- amorphous indium gallium oxide with an atomic In:Ga ratio of 3:1, O atom (bonded to 2 In and 1 Ga; 2.80 Å from the defect) at an O vacancy holding two H (charge +2; as one H on metal and a hydroxyl; the missing O was bonded to 2 In and 2 Ga; nearest metals Ga at 1.8 Å, In at 2.4 Å, Ga at 2.4 Å, In at 2.4 Å and Ga at 3.4 Å): r²SCAN (remark: such values missed their lab check; a learned potential made the glass) C_Q (e²qQ/h) of ¹⁷O 4.83 MHz, ηQ 0.15
- second intermediate in the aqueous cleavage of the Si-O bond of Si(CH3)2(OH)-OH (a cluster model of a low-k organosilicate) by water, 3 further explicit waters, in pure water, associative path; at this point: adduct: ωB97M-V/SMD//B3LYP-D4 Si–O(leaving group) Wiberg bond index 0.60, IAO net charge q(Si) of the central atom 1.66 e, IAO charge on the leaving O -0.84 e
- Nb4N3 in I4/mmm, interstitial Ta (Ta_i) diffusion: r²SCAN q_Bader(Ta) at the transition state 1.25 e, μ(Ta) at the transition state 0 Bohr magnetons, defect relaxation volume in the saddle-point configuration 19.4 Å3, minimum Ta-N distance at the transition state 2.13 Å
- interstitial molecular N2 in amorphous indium zinc oxide (In:Zn = 1:3), averaged over sites bordering voids: HISS + transition-state theory with r2SCAN prefactors (remark: a learned potential made the glass; not checked against measurements; a lower hop is often missed; one hop doesn't show how mobile it is) log10 of the lowest-barrier hop rate per second for N2 migration, charge 0, at 100 °C -7.9, log10 of the lowest-barrier hop rate per second for N2 migration, charge 0, at 250 °C -1.9, log10 of the lowest-barrier hop rate per second for N2 migration, charge 0, at 400 °C 1.4